Computed values

According to r²SCAN, ZnRh5Nb4 (P4/mmm, no. 123) has a formation energy of -0.5 eV per atom.
At the r²SCAN level, platinum(II) sulfate (PtSO4) (C2/c, no. 15) shows a formation energy of -1.0 eV per atom.
According to r²SCAN, Co3Ti4Y2N3 (C2/c, no. 15) has a formation energy of -1.0 eV per atom.
At the r²SCAN level, BiPdRhSc (F-43m, no. 216) shows a formation energy of -0.6 eV per atom.
At the r2SCAN+rVV10 level, BaAgAuSb2 (I-4m2) shows a formation energy of -0.6 eV per atom.
According to r²SCAN, Re2Sc3Si4 (C2/c, no. 15) has a formation energy of -0.8 eV per atom.
According to r²SCAN, Mn2SmSi2 (I4/mmm, no. 139) has a formation energy of -0.6 eV per atom.
According to r²SCAN, TiV5Sb2 (P-4m2) has a formation energy of -0.3 eV per atom.
According to r²SCAN, SnIn4HgS8 (R3m, no. 160) has a formation energy of -0.6 eV per atom.
At the r²SCAN level, Fr2B12H12 (Fm-3, no. 202) shows a formation energy of -0.4 eV per atom.
At the r²SCAN level, ZnAuTa4C2 (P-6m2, no. 187) shows a formation energy of -0.5 eV per atom.
At the r2SCAN+rVV10 level, SrAs2S4 (Cc, no. 9) shows a formation energy of -0.8 eV per atom.
At the r²SCAN level, K2MgPu3O12 (P-1) shows a formation energy of -2.5 eV per atom.
At the r²SCAN level, La3CmO7 (Cmcm) shows a formation energy of -3.4 eV per atom.
According to r2SCAN+U, KCaPu2Br8 (P2/m) has a formation energy of -2.1 eV per atom.
According to r²SCAN, Pb3Pt2PdLa3 (P-62m, no. 189) has a formation energy of -1.0 eV per atom.
According to r2SCAN+rVV10, C11H9Cl2NO2 (P-1) has a formation energy of -0.1 eV per atom.
At the r²SCAN level, AlCrV6 (Pm-3, no. 200) shows a formation energy of -0.1 eV per atom.
At the r²SCAN level, Ga3Pd2Sr2 (C2/m, no. 12) shows a formation energy of -0.6 eV per atom.
According to r²SCAN, Dy3S4 (I-43d, no. 220) has a formation energy of -2.3 eV per atom.
According to r2SCAN+rVV10, C6H2N10O10 (P21/c, no. 14) has a formation energy of 0.1 eV per atom.
According to r2SCAN+U, V2TiO6 (C2/m, no. 12) has a formation energy of -2.7 eV per atom.
At the r2SCAN+rVV10 level, Rb2SiCl5F (I4mm, no. 107) shows a formation energy of -2.1 eV per atom.
According to r²SCAN, TiAg3F7 (R3m, no. 160) has a formation energy of -2.3 eV per atom.